DFT results

| compound | case | functional | remark | result |
|---|---|---|---|---|
| GeSe glass | reaction Ge-Se + H2 → Ge-H + H-Se of one molecule with one Ge-Se bond, mean over 3 typical bonds | r²SCAN on r²SCAN+rVV10 geometries | the same calculation in r2SCAN+rVV10 missed its lab check on reaction energies; a learned potential made the glass; many such bonds gave no path; at some sites the attacked bond doesn't fully break; at some sites it includes a lasting rearrangement of the glass | reaction energy (from the free gas and the empty glass, negative if favourable) 1.29 eV |
| the reaction CH3CHCHCH2* → CH2CHCHCH2* + H* on Ir(100) | - | rev-vdW-DF2 | not checked against measurements | reaction energy (each species adsorbed separately) -0.65 eV |
| the reaction Ru(cymene)(chd)* → Ru(cyclo[C(C(CH3)2)CHCHC(CH3)CHCH])(chd)* + H* on Ru(10-11) | chd: 1,3-cyclohexadiene, cymene: p-cymene | RPBE//rev-vdW-DF2 | this method puts whole depositions too far uphill; an adsorbate's ring lies on the surface, and has nearly left its metal | reaction energy (each species adsorbed separately) -2.31 eV |
| F-terminated Si(100)-(2×1), one F per dimer atom | etch step Cl(g) → Cl (on the site's own Si), with the surface's Si-Si parted (the first reaction of Cl• near the Si-Si dimer bond of (*Si)2(*SiF)SiF), 1.18 nm² cell | rev-vdW-DF2//r²SCAN+rVV10 | not checked against measurements; the path was followed in a higher electronic state; without the halogen atom's spin-orbit coupling | reaction energy (from the separated reactants to the product) -1.86 eV |
| rutile TiO2(110) after chlorination to a terminal Cl density of 2.6/nm² and a bridging Cl density of 2.6/nm² | etch step *TiCl2 + *O + HF(g) + H2O(g) → *TiCl2-F + *O-H + H2O(g), where F is shared with Ti (HF splitting its H-F bond over TiCl2 and O, with H2O as the proton's relay), at a site where one Ti atom starts bonded to O at 1.83, O at 1.84, O at 1.96, O at 2.01, Cl at 2.47, Cl at 2.50 Å, 1.15 nm² cell | rev-vdW-DF2//r²SCAN+rVV10 | not checked against measurements; includes the strain of a crowded layer; other bonds change too; sensitive to the slab's thickness; the product isn't quite the equation's | reaction energy (from the separated reactants to the separated products) -0.45 eV; reaction energy (from the separated reactants to the adsorbed products, before desorption) -1.23 eV; desorption energy of the gaseous product 0.78 eV |
| reaction SiCH3* → CH3* + Si* on Sc/Si-terminated ScSi(010) (axes c < a < b) | - | rev-vdW-DF2 | not checked against measurements | reaction energy (each species adsorbed separately) -0.33 eV |
| bond scission in HCN* yielding CN* + H* on Si-terminated Mo3Si(110) after adsorption of an additional 17.7 Si atoms nm⁻² | 1.35 nm² cell | RPBE//rev-vdW-DF2 | not checked against measurements; the surface itself rearranges; the layer rearranges into a lower form than its reference; the search may have missed a lower arrangement of the layer | reaction energy (each species adsorbed separately) 0.69 eV |
| splitting of CH2* into CH* and H* on Si-terminated RhSi(011) in the MnP structure type, indexed with b < a < c, precovered by 12.6 Si per square nanometre | 1.58 nm² cell | r²SCAN+rVV10//rev-vdW-DF2 | not checked against measurements; the search may have missed a lower arrangement of the layer | reaction energy (each species adsorbed separately) -0.55 eV |
| Si2H6* + F* → SiH3SiH2* + HF* on Mo(321) predosed to 10.8 F per nm² | 1.11 nm² cell | rev-vdW-DF2 | not checked against measurements; an adsorbate has partly split; an adsorbed state may be short-lived; it may split as it lands | reaction energy (each species adsorbed separately) 0.73 eV |
| SiCl3* → SiCl2* + Cl* on Si-terminated HfSi(210) (b < c < a) | - | RPBE//rev-vdW-DF2 | not checked against measurements | reaction energy (each species adsorbed separately) -0.27 eV |
| the reaction H2* → 2 H* on Al/Ir-terminated IrAl(110) precovered with 2.9 N(CH3)2 per nm² | 1.02 nm² cell | rev-vdW-DF2 | not checked against measurements | reaction energy (each species adsorbed separately) -1.36 eV |
| reaction Al(C2H5)* → Al* + C2H5* on Al/Cu-terminated η2-CuAl(001) (axes b < c < a) | - | r²SCAN+rVV10//rev-vdW-DF2 | this method puts whole depositions too far uphill | reaction energy (each species adsorbed separately) -0.18 eV |
| amorphous CaMgSi2O6 | reaction Si-O + NH3 → Si-NH2 + H-O of one molecule with one Si-O bond, at one 1.62 Å bond picked for a low transition state, with the attacked Si bonded to 4 O, and the leaving O to 1 Si, 2 Mg and 1 Ca at angles of 77°, 96° and 147° to the bond | r²SCAN on r²SCAN+rVV10 geometries | the same calculation in r2SCAN+rVV10 missed its lab check on reaction energies; a learned potential made the glass; other bonds change too; the search is unsure in glasses with a metal; the attacked bond doesn't fully break | reaction energy (from the free gas and the empty glass, negative if favourable) 1.00 eV |
| clean Co(0001) | reaction NMe2* → NMe* + CH3* (ligand's decomposition on a metal; following HNMe2 → NMe2* + H), 0.84 nm² cell | rev-vdW-DF2//r²SCAN+rVV10 | not checked against measurements | reaction energy -0.46 eV; reaction energy (to the product, at the best site found) -0.56 eV |
| the reaction Al(CH3)2(Cp)* → Al(CH3)(Cp)* + CH3* on Al-terminated Ni2Al3(10-11) | - | r²SCAN+rVV10//rev-vdW-DF2 | this method puts whole depositions too far uphill; an adsorbate's ring lies on the surface, and has nearly left its metal | reaction energy (each species adsorbed separately) -0.22 eV |
| amorphous Si:H at 10 at.% H concentration (cell composition H12Si108) | reaction Si-Si + HBr → Si-Br + H-Si of one molecule with one Si-Si bond, at one 2.43 Å bond picked for a low transition state, with the attacked Si bonded to 4 Si, and the leaving Si to 4 Si at angles of 94°, 104° and 126° to the bond | r²SCAN on r²SCAN+rVV10 geometries | the same calculation in r2SCAN+rVV10 missed its lab check on reaction energies; a learned potential made the glass; other bonds change too; some cells of the glass have a lower form | reaction energy (from the free gas and the empty glass, negative if favourable) -0.20 eV |
| Al2SiO5 glass | reaction Al-O + H2 → Al-H + H-O of one molecule with one Al-O bond, at one 1.74 Å bond picked as typical, with the attacked Al bonded to 4 O, and the leaving O to 3 Al at angles of 100° and 129° to the bond | r²SCAN on r²SCAN+rVV10 geometries | the same calculation in r2SCAN+rVV10 missed its lab check on reaction energies; a learned potential made the glass; other bonds change too; the search is unsure in glasses with a metal; the attacked bond doesn't fully break | reaction energy (from the free gas and the empty glass, negative if favourable) 2.35 eV |
| clean Si(001)-(2×1) | reaction In (adatom) + Si (top layer) → In (top layer) + Si (adatom) (an adatom's exchange into the top layer), 2.36 nm² cell | rev-vdW-DF2//r²SCAN+rVV10 | not checked against measurements; its electronic state is in doubt | reaction energy 1.02 eV |
| otherwise Cl-passivated Ge(001)-2×1 surface | reaction Br* + H* → HBr(g) (recombinative desorption) at the two atoms of one dimer (Ge-Br and Ge-H), 2.56 nm² cell | HSE06-D3(BJ)//r²SCAN+rVV10 | not checked against measurements | reaction energy (to the separated products) 2.16 eV; reaction energy (to the adsorbed products, before desorption) 1.50 eV; desorption energy of the gaseous product 0.66 eV |
| Si28B6P4O75 model of BPSG with three B and two P for every 14 Si | reaction B-O + CH3OH → B-OCH3 + H-O of one molecule with one B-O bond, at one 1.35 Å bond picked as typical, with the attacked B bonded to 3 O, and the leaving O to 1 B and 1 Si at an angle of 149° to the bond | rev-vdW-DF2 on r²SCAN+rVV10 geometries | the same calculation in r2SCAN+rVV10 missed its lab check on reaction energies; the glass is a bond-switching model; the attacked bond doesn't fully break; the energy may include a settling of the glass | reaction energy (from the free gas and the empty glass, negative if favourable) 0.16 eV |
| reaction Hf(N(CH3)2)4(NH3)* → Hf(N(CH3)2)4(NH2)* + H* on Hf/N-terminated HfN(100) | - | RPBE//rev-vdW-DF2 | this method puts whole depositions too far uphill | reaction energy (each species adsorbed separately) -1.91 eV |
| the reaction SiH2Cl2* → SiH2Cl* + Cl* on Co/Si-terminated CoSi(100) precovered with 1.9 (EtCp) per nm² | 1.56 nm² cell | r²SCAN+rVV10//rev-vdW-DF2 | not checked against measurements; it may split as it lands; the slab's lower magnetic state isn't used | reaction energy (each species adsorbed separately) -0.14 eV |
| F-covered AlN(0001) having three F atoms for each four uppermost Al | ligand transfer F* + Hacac → acac* + HF, which hands acac to a top Al atom (originally bonded to 3 N and 3 F), 1.33 nm² cell | rev-vdW-DF2//r²SCAN+rVV10 | not checked against measurements; other bonds change too; the polar slab has an unscreened field; the product has a lower form | reaction energy (from the separated reactants to the separated products) -1.57 eV; desorption energy of the gaseous product 1.61 eV |
| LaAlO3 glass | reaction La-O + HBr → La-Br + H-O of one molecule with one La-O bond, lowest found in a search over such bonds | r²SCAN+rVV10 | this method missed its lab check on reaction energies; a learned potential made the glass; the search is unsure in glasses with a metal; the attacked bond doesn't fully break | reaction energy (from the free gas and the empty glass, negative if favourable) -1.29 eV |